{"compound": "S at the Σ5 (310)[001] symmetric tilt grain boundary in fcc Au", "system": "one solute atom per 0.54 nm²", "method": "r2SCAN", "remark": "not checked against measurements", "E_seg^FS (substitutional site in bulk Au → most stable site on either fracture surface, negative = bound) [eV]": -2.12}